First-principles data

Al8Se5S3 (Pm), Cd substituting for Al (site 7 of 8), 1 in 16 by PBE+D3(BJ) → lattice constant a 6.394 Å, lattice constant b 3.693 Å, lattice constant c 15.89 Å, mean distance from the doped site to its 4 nearest neighbours 2.612 Å, change in volume per atom -0.153 %
CoVTe4 (P-6m2), Mo substituting for V, 1 in 4 by rev-vdW-DF2 → lattice constant a 3.599 Å, lattice constant c 12.87 Å, mean distance from the doped site to its 6 nearest neighbours 2.728 Å, change in volume per atom -0.501 %
Ge$_2$Si$_2$C (R3m), Ga-for-Si substitution (site 1 of 4), dopant: Ga, 8.33% by PBEsol → lattice constant a 3.584 Å, lattice constant c 45.69 Å, mean distance from the doped site to its nearest neighbour 1.988 Å, change in volume per atom 0.126 %
CdI2-type MgBr$_2$, S-for-Br substitution, -0.5% biaxial strain in the (0001) plane, 1/18 doping by PBE+D3(BJ) → lattice constant a 3.795 Å, lattice constant c 6.228 Å, mean distance from the doped site to its 3 nearest neighbours 2.488 Å, change in volume per atom -0.876 %